DFT results

crystal	case	method	remark	¹¹⁵In NQCC (C_Q) [MHz]
amorphous InGaZnO4 of low density (5.53 g/cm³)	In atom (bonded to 4 O; to 5 O without the defect; 2.54 Å from the defect) at an O vacancy holding one H (charge +1; as H on metal; the missing O was bonded to 4 In; nearest metals In at 2.2 Å, In at 2.3 Å, In at 2.5 Å, In at 2.5 Å and Ga at 3.5 Å)	LAK on r²SCAN geometries	such values missed their lab check, which had only other elements; a learned potential made the glass	284